## amorphous Ta₀.₅₄Al₀.₂₉Ti₀.₁₇O₂.₁₂₅
r²SCAN+rVV10 results
remark: a learned potential made the glass; this method failed its lab check; its conductivities tend to be low
Allen-Feldman thermal conductivity at 300 K: 0.768 W/(m K)
thermal diffusivity at 300 K: 0.335 mm²/s

## amorphous As₃₉Se₂₈Te₃₃
r²SCAN+rVV10 results
remark: a learned potential made the glass; this method failed its lab check; its conductivities tend to be low
Allen-Feldman thermal conductivity at 300 K: 0.137 W/(m K)
thermal diffusivity at 300 K: 0.107 mm²/s

## amorphous In₁₂S₁₁Se₆Te₇₁
r²SCAN+rVV10 results
remark: a learned potential made the glass; the alloy has partly unmixed; this method failed its lab check; its conductivities tend to be low
Allen-Feldman thermal conductivity at 300 K: 0.145 W/(m K)
thermal diffusivity at 300 K: 0.121 mm²/s

## amorphous Ga₂₈Se₇₂
r²SCAN+rVV10 results
remark: a learned potential made the glass; this method failed its lab check; its conductivities tend to be low
Allen-Feldman thermal conductivity at 300 K: 0.171 W/(m K)
thermal diffusivity at 300 K: 0.121 mm²/s

## amorphous Al₀.₃₈Si₀.₂₈Sr₀.₂Hf₀.₁₄OxNy (N/(N+O) = 0.22)
r²SCAN+rVV10 results
remark: a learned potential made the glass; this method failed its lab check; its conductivities tend to be low
Allen-Feldman thermal conductivity at 300 K: 0.740 W/(m K)
thermal diffusivity at 300 K: 0.359 mm²/s

## amorphous La₀.₈₄Al₀.₁₆O₁.₅
r²SCAN+rVV10 results
remark: a learned potential made the glass; this method failed its lab check; its conductivities tend to be low
Allen-Feldman thermal conductivity at 300 K: 0.707 W/(m K)
thermal diffusivity at 300 K: 0.341 mm²/s

## amorphous Al39Si31Hf21Zr9 oxynitride with 44% N
r²SCAN+rVV10 results
remark: a learned potential made the glass; this method failed its lab check; its conductivities tend to be low
Allen-Feldman thermal conductivity at 300 K: 0.897 W/(m K)
thermal diffusivity at 300 K: 0.396 mm²/s

## amorphous Ge₅S₅₀Te₄₅
r²SCAN+rVV10 results
remark: a learned potential made the glass; this method failed its lab check; its conductivities tend to be low
Allen-Feldman thermal conductivity at 300 K: 0.145 W/(m K)
thermal diffusivity at 300 K: 0.115 mm²/s

## amorphous Ge₁₇Sb₄₈Te₃₅
r²SCAN+rVV10 results
remark: a learned potential made the glass; this method failed its lab check; its conductivities tend to be low
Allen-Feldman thermal conductivity at 300 K: 0.158 W/(m K)
thermal diffusivity at 300 K: 0.127 mm²/s

## amorphous Si79Al12Zr9 oxynitride with 66% N
r²SCAN+rVV10 results
remark: a learned potential made the glass; this method failed its lab check; its conductivities tend to be low
Allen-Feldman thermal conductivity at 300 K: 1.16 W/(m K)
thermal diffusivity at 300 K: 0.557 mm²/s

## amorphous In₀.₄₆Ga₀.₂₄Zn₀.₂Sn₀.₁O₁.₄₅
r²SCAN+rVV10 results
remark: a learned potential made the glass; this method failed its lab check; its conductivities tend to be low
Allen-Feldman thermal conductivity at 300 K: 0.776 W/(m K)
thermal diffusivity at 300 K: 0.307 mm²/s

## amorphous Si₀.₉₂B₀.₀₈O₁.₉₆
r²SCAN+rVV10 results
remark: a learned potential made the glass; the cells have voids; this method failed its lab check; its conductivities tend to be low
Allen-Feldman thermal conductivity at 300 K: 0.928 W/(m K)
thermal diffusivity at 300 K: 0.579 mm²/s

## amorphous Bi70Nb14Ta9Ti7 oxide
r²SCAN+rVV10 results
remark: a learned potential made the glass; this method failed its lab check; its conductivities tend to be low
Allen-Feldman thermal conductivity at 300 K: 0.560 W/(m K)
thermal diffusivity at 300 K: 0.269 mm²/s

## amorphous Ge34Se51Te15
r²SCAN+rVV10 results
remark: a learned potential made the glass; this method failed its lab check; its conductivities tend to be low
Allen-Feldman thermal conductivity at 300 K: 0.147 W/(m K)
thermal diffusivity at 300 K: 0.114 mm²/s

## amorphous Si23As11Se58Te8
r²SCAN+rVV10 results
remark: a learned potential made the glass; this method failed its lab check; its conductivities tend to be low
Allen-Feldman thermal conductivity at 300 K: 0.130 W/(m K)
thermal diffusivity at 300 K: 0.110 mm²/s

## amorphous La2O3–SrO–ZrO2–HfO2 (25 mol% La2O3, 43.7 mol% SrO, 21.2 mol% ZrO2, 10 mol% HfO2)
r²SCAN+rVV10 results
remark: a learned potential made the glass; this method failed its lab check; its conductivities tend to be low
Allen-Feldman thermal conductivity at 300 K: 0.711 W/(m K)
thermal diffusivity at 300 K: 0.339 mm²/s

## amorphous Al₀.₇₄Hf₀.₂₆O₁.₆₃
r²SCAN+rVV10 results
remark: a learned potential made the glass; this method failed its lab check; its conductivities tend to be low
Allen-Feldman thermal conductivity at 300 K: 1.09 W/(m K)
thermal diffusivity at 300 K: 0.435 mm²/s

## amorphous C₀.₄₉N₀.₂₈Si₀.₂₃ (2.348 g/cc)
r²SCAN+rVV10 results
remark: a learned potential made the glass; the alloy has partly unmixed; this method failed its lab check; its conductivities tend to be low
Allen-Feldman thermal conductivity at 300 K: 1.19 W/(m K)
thermal diffusivity at 300 K: 0.658 mm²/s

## amorphous Ta₀.₅₂Ga₀.₂₆Bi₀.₂₂O₂.₀₂
r²SCAN+rVV10 results
remark: a learned potential made the glass; this method failed its lab check; its conductivities tend to be low
Allen-Feldman thermal conductivity at 300 K: 0.610 W/(m K)
thermal diffusivity at 300 K: 0.277 mm²/s

## amorphous Ga₀.₄Sn₀.₃₆Zn₀.₂₄O₁.₅₆
r²SCAN+rVV10 results
remark: a learned potential made the glass; this method failed its lab check; its conductivities tend to be low
Allen-Feldman thermal conductivity at 300 K: 0.832 W/(m K)
thermal diffusivity at 300 K: 0.323 mm²/s

## amorphous In₀.₆₂Ga₀.₃₈O₁.₅
r²SCAN+rVV10 results
remark: a learned potential made the glass; this method failed its lab check; its conductivities tend to be low
Allen-Feldman thermal conductivity at 300 K: 0.793 W/(m K)
thermal diffusivity at 300 K: 0.313 mm²/s

## amorphous Al46La38Hf16 oxide
r²SCAN+rVV10 results
remark: a learned potential made the glass; this method failed its lab check; its conductivities tend to be low
Allen-Feldman thermal conductivity at 300 K: 0.761 W/(m K)
thermal diffusivity at 300 K: 0.340 mm²/s

## amorphous Hf₀.₆₇Al₀.₃₃OxNy (N/(N+O) = 0.14)
r²SCAN+rVV10 results
remark: a learned potential made the glass; this method failed its lab check; its conductivities tend to be low
Allen-Feldman thermal conductivity at 300 K: 0.823 W/(m K)
thermal diffusivity at 300 K: 0.329 mm²/s

## amorphous Hf41Al39Si20 oxynitride with 45% N
r²SCAN+rVV10 results
remark: a learned potential made the glass; this method failed its lab check; its conductivities tend to be low
Allen-Feldman thermal conductivity at 300 K: 0.821 W/(m K)
thermal diffusivity at 300 K: 0.345 mm²/s